DFT results

Mg4In3Ga2 intermetallic, (110)-oriented film, about 8 Å thick (on the ordered crystal's own axes), with Al for the outermost In by MS1 -> work function 3.6 eV
tetragonal Fe7Pt6Pd intermetallic [P4/mmm, #123], ruthenium on the iron site (RuFe) (site 1 of 4), 14.3% Ru by MVS -> density of electronic states g(E) within roughly 0.4 eV on either side of the Fermi level 0.670 states/eV per atom, spin polarisation of the electronic states near the Fermi level -38.96 %, total spin moment per cell 23.44 μB, largest local spin magnetic moment μ_spin 3.234 μB
trigonal In3GaSe2S2 [P3m1, #156], aluminum on the indium site (AlIn) (site 4 of 6), 1 in 18 by r2SCAN+D3(BJ) -> length of lattice vector a 3.860 angstrom, lattice parameter c 32.86 angstrom, average nearest-neighbor distance at the 4-coordinate dopant site 2.398 angstrom, change in cell volume per atom -0.807 %
orthorhombic tantalum molybdenum selenide (TaMo3Se8) [Pmm2, #25], phosphorus on the selenium site (PSe) (site 3 of 4), 1 in 16 by HSE06+D3(BJ) (remark: doubtful: the cells may differ in a second way, such as a distortion that only some of them made, so their differences needn't come from the stated change) -> density of electronic states g(E) within roughly 0.4 eV on either side of the Fermi level 0.231 states/eV per atom
ilmenite-type ZnTiO3 [R-3], V substituting for Zn, 25% V by r2SCAN50 (remark: doubtful) -> theoretical maximum gap around the Fermi energy 5.764 eV [expt.: undoped ZnTiO3 (R-3): band gap = 3.1 eV]
B2 iron monoaluminide, platinum on the aluminum site (PtAl), 1 in 16 by DFT (r2SCAN) -> density of electronic states g(E) within roughly 0.4 eV on either side of the Fermi level 1.134 states/eV per atom, spin polarisation of the electronic states near the Fermi level -59.96 %, largest local spin magnetic moment μ_spin 2.057 μB
orthorhombic Ti2Ru3RhAl2 intermetallic [Pmm2, #25] by hybrid DFT (HSE06) -> density of electronic states g(E) within roughly 0.4 eV on either side of the Fermi level 0.252 states/eV per atom
trirutile MgBi2O6 by evGW0@r2SCAN -> theoretical direct band gap 1.189 eV [expt.: band gap = 1.61 eV (trirutile)]
rhombohedral Pb4SnSeTe4(11-20) [R-3m, #166], 9.0 Å film by optB88-vdW -> ionization potential 4.7 eV
Y2Pt6P [R-3m], (0001) surface, 11.3 Å film by HSE03 -> density of electronic states g(E) within roughly 0.2 eV on either side of the Fermi level 0.181 states/eV per atom
cubic HfTiMoCo intermetallic [F-43m, #216] by MACE-MPA-0 (machine-learned potential) -> volume 16 Å3/atom
trigonal molybdenum platinum carbide (Mo2PtC) [P-3m1, #164] by DFT-PBEsol -> bulk modulus B0 293 GPa
tetragonal yttrium tetraboride(101) [P4/mbm, #127], 3.5 Å film by DFT-PBEsol -> surface formation energy 2.5 J/m^2
triclinic potassium manganese mercury chloride (K2MnHgCl6) [P-1, #2], (110) slab, 10.8 Å film by r2SCAN+rVV10 (remark: not the ground state) -> ionization potential 6.3 eV
rhombohedral gallium bismuth sulfide (GaBiS2) [R-3m, #166] by DFT-PBEsol -> volume 22 Å3/atom
cubic magnesium gold nitride (Mg3AuN) [Pm-3m, #221], oxygen on the nitrogen site (ON), 1 in 8 by TASK -> density of electronic states g(E) within roughly 0.4 eV on either side of the Fermi level 0.270 states/eV per atom
Sr3Ga3Ge2NbO14 [P321], Al substituting for Ga, 1 in 6 by r2SCAN+rVV10 -> substitution energy -3.0 eV
tetragonal palladium mercury arsenide (Pd5HgAs) [P4/mmm, #123], neutral interstitial boron atom (B_{i}), 28-atom cell by DFT (r2SCAN) -> maximum change in position of a host atom 0.272 angstrom
tetragonal copper arsenide (Cu4As) [I4/m, #87] by DFT (r2SCAN) (remark: doubtful: it includes the strain energy of another functional's geometry) -> formation energy per atom 0.1 eV per atom
cubic Ti6Ni7Al16 intermetallic [Fm-3m, #225] by DFT (LDA) -> density of electronic states g(E) within roughly 0.4 eV on either side of the Fermi level 0.445 states/eV per atom
MgScCu2Ga2 [P-3m1], (11-20) surface, 6.4 Å film by HISS+SOC -> density of electronic states g(E) within roughly 0.2 eV on either side of the Fermi level 0.431 states/eV per atom
monoclinic cobalt rhodium arsenide (CoRhAs2) [P21/m, #11], (010) slab, 7.0 Å film by PBEsol+DMFT -> largest long-lived d-shell local moment in the paramagnetic state 0.188 μB, largest equal-time local magnetic moment of any d shell 1.431 μB, mass enhancement factor 1.250
Sr2Hg4In2BiSb [Cm] by DFT (r2SCAN) -> volume 29 Å3/atom
tetragonal silver tetraiodomercurate(101) [I-42m, #121], 22.6 Å film by DFT (r2SCAN) -> ionization potential 6.1 eV
K2LiBP2 [C2/m] by SOGGA -> formation energy per atom -0.3 eV per atom
orthorhombic Mo3Pd13 intermetallic [Amm2, #38], nickel on the palladium site (NiPd) (site 1 of 7), 1 in 26 by DFT-PBEsol -> density of electronic states g(E) within roughly 0.4 eV on either side of the Fermi level 0.925 states/eV per atom
orthorhombic calcium scandium copper sulfide (CaScCuS3) [Cmcm, #63] by rev-vdW-DF2 -> theoretical maximum gap around the Fermi energy 0.912 eV, theoretical highest occupied to lowest unoccupied eigenvalue gap 0.912 eV
tetragonal Pb3Sn2SeTe4(100) [I4/mmm, #139], 8.9 Å film by hybrid DFT (HSE06) -> surface formation energy 0.2 J/m^2
monoclinic hafnium tantalum selenide (Hf4TaSe10) [C2/m, #12], neutral interstitial copper atom (Cu_{i}), 30-atom cell by vdW-DF (remark: doubtful: the cells may differ in a second way, such as a distortion that only some of them made, so their differences needn't come from the stated change) -> density of electronic states g(E) within roughly 0.4 eV on either side of the Fermi level 0.242 states/eV per atom
tetragonal AgCu2Al intermetallic [P4mm, #99], neutral silver vacancy (VAg), 32-atom cell by DFT (r2SCAN) -> mean outward NN displacement Δr around the defect -0.044 angstrom, maximum change in position of a host atom 0.095 angstrom
trigonal lanthanum rhodium indium silicide (La3RhIn3Si2) [P31m, #157], neutral silicon vacancy (VSi), 27-atom cell, from the pure elements by DFT-PBEsol -> ΔEf 1.6 eV
tetragonal Rh3In intermetallic [I4/mmm, #139], (100) slab, 3.9 Å film by HISS -> theoretical band gap Eg 0.0 eV